At the r2SCAN+rVV10 level, the reaction O-Co(EtCp)* + H2O → O-Co(OH)* + EtCpH (co-reactant's ligand exchange; following O-H* + Co(EtCp)2 → O-Co(EtCp)* + EtCpH; the grafted Co is bonded to one O and one OH of the surface) on α-cristobalite SiO2(101) with 4.9 single silanols per nm² (1.63 nm² cell) (remark: this method missed its lab check on barriers; a spin crossing wasn't calculated) shows a transition-state energy (relative to the separated reactants) of 0.18 eV and a reverse barrier (from the adsorbed products) of 0.63 eV.
According to r2SCAN+rVV10, the etch step (*Si)2(*SiI)SiI + I(g) → Si-I-Si, with the radical bridging the two atoms whose bond has parted (I• breaking the Si-Si back bond) on silicon (100)-(2×1) with a single iodine on each dimer atom (1.18 nm² cell) (remark: this method missed its lab check on barriers; a higher saddle may lie on the way; a lower path may exist; includes the strain of a crowded layer; its electronic state is in doubt; semilocal DFT tends to lower or remove radicals' barriers; the saddle may be that of another motion; without the halogen atom's spin-orbit coupling) has a transition-state energy (relative to the separated reactants) of 0.99 eV.